Computed values

[DFT (r2SCAN)] GaAl₂B₃N₃P₃ in P31m, (101̄0)-oriented surface, film thickness 9.6 Å: conduction band minimum below the vacuum level = 3.34 eV
[DFT (LDA)] beta-Si₃N₄, (0001)-oriented surface, film thickness 7.3 Å: conduction band minimum below the vacuum level = 4.20 eV [observed: Si3N4 (amorphous): electron affinity = 2 eV]
[DFT (PBEsol)] alpha-GeTe, (112̄0)-oriented surface, film thickness 4.2 Å: conduction band minimum below the vacuum level = 4.09 eV [observed: GeTe (R3m): electron affinity = 4.2 eV (2e+20 carriers per cm³, from Al-Al2O3-GeTe junction, tunnelling)]
[DFT (r2SCAN)] HgZnSTe in P3m1, (112̄0)-oriented surface, film thickness 8.6 Å: conduction band minimum below the vacuum level = 4.27 eV
[DFT (PBE)] Al₆AsP₂Sb₃ in Cm, (010)-oriented surface, film thickness 18.6 Å: conduction band minimum below the vacuum level = 4.16 eV
[DFT (PBE)] P₂Te₃ in Pnma, (010)-oriented surface, film thickness 5.8 Å: conduction band minimum below the vacuum level = 4.47 eV
[DFT (LDA)] PtZrS₂Se₂ in Pm, nanosheet, layer count 2 (remark: doubtful): conduction band minimum below the vacuum level = 5.21 eV
[r2SCAN+rVV10] NbSiC₂ in P6₃mc, (101̄0)-oriented surface, film thickness 5.5 Å: conduction band minimum below the vacuum level = 4.87 eV
[DFT (r2SCAN)] Y2O3 in Pccn, (010) surface, 12.1 Å film: conduction band minimum below the vacuum level = 1.55 eV [observed: Y2O3 (Ia-3): electron affinity = 1.84 eV]
[revTPSS] SrBaF₄ in R3̄m, (112̄0)-oriented surface, film thickness 4.3 Å: conduction band minimum below the vacuum level = 0.87 eV
[r2SCAN+rVV10] Bi₄S₃Se₃ in Pm, nanosheet, layer count 2 (remark: doubtful): conduction band minimum below the vacuum level = 4.30 eV
[DFT (PBEsol)] α-cristobalite SiO2 in P43212, (001) surface, 8.8 Å film: conduction band minimum below the vacuum level = 4.51 eV [observed: SiO2 (phase not stated): electron affinity = 0.9 eV]